First-principles data

| compound | space group | system | theory | remark | result | measured |
|---|---|---|---|---|---|---|
| Ru3CoSi8 | R-3m, No. 166 | on the lattice of CoNi3Si8 | BLYP | - | N(E) within ~0.4 eV of E_F 0.479 states/eV per atom | - |
| AlSiGeNbO8 | I-4m2, No. 119 | - | DFT-r2SCAN | - | theoretical band-gap energy 3.79 eV | - |
| ferroelectric sodium nitrite | - | +1.6% uniaxial strain along [001], other dimensions held | HSE06@PBE | - | theoretical band-gap energy 4.39 eV | unstrained NaNO2 (Imm2): optical gap = 3.14 eV (293 K) |
| MoSeTe | P-6m2, No. 187 | - | PBE+D3(BJ) | - | harmonic mean of the directional hole effective masses 0.772 m0 | - |
| IrSrBa2O6 | Fm-3m, No. 225 | -3% uniaxial strain along [001] | DFT-r2SCAN | not the ground state | net magnetization 0.30 Bohr magnetons per atom | - |
| SnSi4C5 | R3m, No. 160 | -1.6% uniaxial strain along [1-100] | DFT-PBEsol | - | strain energy 3.620 meV/atom; uniaxial tensile stress (negative in compression) -6.289 GPa | - |
| VTi4CN4 | Immm, No. 71 | -0.5% biaxial strain in the (001) plane | GFN1-xTB (tight binding) | - | strain energy 0.502 meV/atom; ⟨σ_∥⟩ (tension positive) -2.226 GPa | - |
| BaSrTi2O6 (BST 50/50) | Amm2, No. 38 | +1.5% biaxial strain in the (001) plane | PET-MAD-S 1.6 (machine-learned potential) | - | atomic volume 12.6 A^3/atom | - |